DFT results

crystal; space group; method; result
Nb5Ni4P4; I4/m; r²SCAN; "mean Bader basin volume (Nb) 13.8 Å³; mean Bader basin volume (Ni) 10.8 Å³; mean Bader basin volume (P) 15.2 Å³"
Hf4InSnC2; P-6m2; r²SCAN; "shear modulus 99.8 GPa; Young's modulus 243 GPa; Poisson ratio 0.22; density 11.6 g/cm³; hydrostatic bulk modulus 144 GPa; universal anisotropy index 0.01"